r²SCAN+rVV10 predicts that the (10-10) facet of Ba4Ge3S9Cl2 [P63] (terminated by S (out of BaS), with a half layer of Cl, Ba (out of BaS) and S beneath) has a surface relaxation Δz of the outer S atoms (relative to the slab center, outward positive) of -0.02 angstrom.
DD-RSH-CAM predicts that a carbon-on-nitrogen substitution (C_N) in Ca2NF [Fd-3m] has a (+/0) CTL above the VBM of 1.75 eV, a (+/0) CTL below the CBM of 2.10 eV, a (0/-) CTL above the VBM of 2.79 eV and a (0/-) CTL below the CBM of 1.06 eV.
r²SCAN with HSE06 band edges predicts that O vacancy in corundum-type Mg4Ta2O9 [P-3c1] (site 6f at 0.29 0 0.25, in the growth that favours it most) (remark: further charges may be stable) has a charge-state +2 formation energy (EF at the VB maximum) of -5.34 eV, a charge-state +1 formation energy (EF at the VB maximum) of -2.04 eV and a charge-state 0 formation energy (EF at the VB maximum) of 1.87 eV.
DD-RSH-CAM predicts that Cl on O's site in NaNO [P21/c] (site 4e at 0.03 0.15 0.86) has a (+/0) CTL above the VBM of 2.84 eV, a (+/0) CTL below the CBM of 4.70 eV, a (0/-) CTL above the VBM of 4.58 eV and a (0/-) CTL below the CBM of 2.96 eV.